DFT results

Co3P (Pnma), (011) surface
functional: DFT (r2SCAN)
work function φ: 4.7 eV

WTe₅ (013) (No. 63)
functional: r²SCAN+rVV10
work function φ: 4.5 eV

Ru₂ZrGe (110) (No. 225)
functional: r²SCAN+rVV10
work function φ: 4.1 eV

HfNb₃C₄ (011̄3) (No. 164)
functional: DFT (r2SCAN)
work function φ: 3.7 eV

Gd₂FeIrB₄ (111) (No. 11)
functional: r²SCAN+rVV10
work function φ: 3.6 eV

PbSe2 (I4/mcm), (112) surface
functional: r²SCAN+rVV10
work function φ: 4.5 eV

BaSrAg₂O₄ (001) (No. 123)
functional: DFT (r2SCAN)
work function φ: 1.6 eV

NaAg₂Tl (001) (No. 51)
functional: DFT (r2SCAN)
work function φ: 3.4 eV

Ni₃CdZn₂Al₁₂ (112) (No. 141), without spin polarization
functional: DFT (r2SCAN)
work function φ: 4.2 eV

MgHf₃B₈ (0001) (No. 191)
functional: DFT (r2SCAN)
work function φ: 3.3 eV

Li₄Ag₃Se (021) (No. 63)
functional: DFT (r2SCAN)
work function φ: 3.0 eV

YI2 (I4/mmm), (100) surface
functional: r²SCAN+rVV10
work function φ: 3.9 eV

PaPo₂Te₃ (010) (No. 63)
functional: r²SCAN+rVV10
work function φ: 4.6 eV

Fe₂CoRh (102) (No. 123)
functional: DFT (r2SCAN)
work function φ: 4.8 eV

Cu3Au-type ZrIr₃ (111)
functional: r²SCAN+rVV10
work function φ: 4.8 eV

TaNi₂B₂ (112) (No. 139), without spin polarization
functional: DFT (PBEsol)
work function φ: 4.9 eV

Sm₄TaN₅ (312̄) (No. 12)
functional: DFT (r2SCAN)
work function φ: 1.8 eV

ZnIn (213̄0) (No. 194)
functional: r²SCAN+rVV10
work function φ: 4.2 eV

LaNiSn2 (Cmcm), (001) surface, no spin
functional: DFT (r2SCAN)
work function φ: 4.0 eV

HfTaCN (011̄5) (No. 166)
functional: DFT (r2SCAN)
work function φ: 3.5 eV

PaCoPb (100) (No. 216), without spin polarization
functional: DFT (r2SCAN)
work function φ: 3.6 eV

NbNiOs (013) (No. 62), without spin polarization
functional: DFT (r2SCAN)
work function φ: 4.8 eV

MgCoB4 (Pbam), (041) surface, no spin
functional: DFT (r2SCAN)
work function φ: 4.6 eV

B2 CoAl (Pm-3m), (110) surface
functional: DFT (r2SCAN)
work function φ: 5.0 eV